Calculated properties

SiF₂ adsorbed on the Si-terminated Mo₃Si(110) surface by optB88-vdW//rev-vdW-DF2 (remark: the same calculation in rev-vdW-DF2 missed its lab check) -> E_ad (negative = bound) -1.92 eV, energy of formation from HF(g), SiH₄(g) and H₂(g) -3.12 eV
C at the asymmetric 33.6° grain boundary (-2 -13 5)/(-3 -3 2) (Σ33) in bcc Mo, lowest arrangement found, 1.43 solute atoms per nm² by RPBE (remark: not checked against measurements) -> mean solute segregation energy relative to the most stable bulk Mo site (negative for binding) -2.16 eV
Al₂O₃ on (001)-oriented Si, Al atom (bonded to 5 O at 1.79 to 2.04 Å; 1.9 Å into the amorphous Al2O3 from the interface) in a stack by HSE (remark: one small model of the interface) -> ground-state intrinsic atomic orbital charge q_IAO of Al 1.35 e
reaction Al(N(CH3)2)(CH3)2* → Al(N(CH3)2)(CH3)* + CH3* on Al/Sc-terminated Al3Sc(111) by harmonic transition-state theory on rev-vdW-DF2 (remark: this method missed its lab check on barriers) -> log10 k_f(200 °C) in s⁻¹ 7.5, log10 k_f(300 °C) in s⁻¹ 8.5, log10 k_f(400 °C) in s⁻¹ 9.2, log10 of the backward rate constant in site⁻¹ s⁻¹ at 300 °C and unit coverages 6.6, log10 γ at 300 °C, γ = reaction probability per gas-surface collision 0.0
first transition state in the aqueous cleavage of the Si-H bond of Si(GeH3)F2-H (a cluster model of SiGe) by HF2⁻, 3 further explicit waters, etchant at 1 mol/L, associative path; at this point: Si-F forms by B3LYP-D4/C-PCM -> interatomic distance r(Si-H) for the bond to the departing group 1.468 Å, magnitude of the imaginary frequency ν‡ 84 1/cm, Si···F distance for the bond being formed 2.358 Å, bond angle between the attacking and departing groups 77 deg
ionization of [Pt(NH₃)₂(H₂O)₂]²⁺ in water to H⁺ and the conjugate base [Pt(NH₃)₂(OH)(H₂O)]⁺ by LC-ωPBE-D3(BJ)/SMD//B3LYP-D4 with no outer waters and a literature proton hydration energy (remark: the same calculation in ωB97M-V/SMD missed its lab check; the method's mean absolute error on like measurements is 4.1 log units) -> dissociation constant (pKa, 25 °C) 4.2
an isolated pair of neutral Co and Au atoms, lowest electronic state found, spin-unrestricted by scalar-relativistic r²SCAN -> ⟨S^2⟩ at 0.35 Å separation 0.00, ⟨S^2⟩ at 0.4 Å separation 0.00, ⟨S^2⟩ at 0.45 Å separation 0.00, ⟨S^2⟩ at 0.5 Å separation 0.07, ⟨S^2⟩ at 0.6 Å separation 0.00, ⟨S^2⟩ at 0.7 Å separation 0.00
F-transfer step from adsorbed CH₃F to the W(110) surface, CH₃F* → CH₃* + F* by rev-vdW-DF2 (remark: not checked against measurements) -> energy change of the surface reaction, each species adsorbed on its own -2.22 eV
threefold-coordinated N with a dangling bond (bonded to three Ga) near SiO₂/GaN interfaces on polar GaN faces, 0.9 Å into the GaN from interface 2, the N face, (000-1), of GaN against SiO2, total charge +1, reaction: N-H + H on an anion → bare N + H2 by HSE (remark: one path at one site in one model; more than one step, with one saddle converged; a lower spin state wasn't relaxed; not checked against measurements) -> energy of the transition state measured from the separated neutral dangling bond, H₂ gas molecule and hole at the top of the GaN valence band 0.47 eV
SiH₂/RuAl(110), clean surface, coverage 1.00 per nm², intact by r²SCAN+rVV10 (remark: at best metastable, as a reacted form is lower in r2SCAN+rVV10) -> deformation energy of the surface 0.11 eV, adsorbate strain energy (distortion/interaction analysis) 0.10 eV, adsorbate-surface interaction energy E_int at the adsorbed geometry -4.55 eV, nonlocal correlation contribution to the adsorption energy (dispersion) -0.20 eV, ΔZPVE upon adsorption 0.12 eV, maximum adsorbate vibrational wavenumber (harmonic approximation) 2104 1/cm
Pt(MeCp)(CH3) adsorbed on Pt(111) by RPBE//rev-vdW-DF2 (remark: the same calculation in rev-vdW-DF2 missed its lab check) -> formation energy with Pt(s), CH₄(g) and H₂(g) as reference states 8.17 eV
amorphous ZrO2 on amorphous Al2O3, Al atom (bonded to 4 O at 1.77 to 1.82 Å; 4.6 Å into the amorphous Al2O3 from the interface) in a stack by r²SCAN ΔSCF on HSE06 geometries (remark: atoms' shifts narrowly missed their lab check; one small model of the interface; the frozen core made Al's shifts 12% off in test molecules) -> aluminum 2p binding energy minus its average over the interior of the amorphous Al₂O₃ layer 0.27 eV